Computed values

r²SCAN+rVV10 run on AlZn2Au4Ag (P4/mmm, tetragonal) finished: shear modulus = 26 GPa, Young's modulus of elasticity = 73 GPa
r²SCAN run on ZnCr2C (P6_3/mmc, hexagonal) finished: enthalpy of formation = 0.03 eV per atom
r²SCAN+rVV10 run on ZrRhSbSe5 (P2_1/m, monoclinic) finished: calculated band gap = 0.17 eV
r²SCAN+U+rVV10 run on SnCo2NiO6 (C2/m, monoclinic) finished: enthalpy of formation = -1.35 eV per atom
r²SCAN run on Be2PdSc (Fm-3m, cubic), (111)-oriented surface finished: surface energy γ = 1.85 J m⁻²
revTPSS run on Zr3Si (I-4, tetragonal) finished: volume per atom = 20.2 Å³ per atom
r²SCAN run on Ir5NiCo4 (P2/c, monoclinic), (201)-oriented surface finished: electron work function = 4.88 eV
r²SCAN run on Fe2TaAl (Cm) finished: K0 = 170 GPa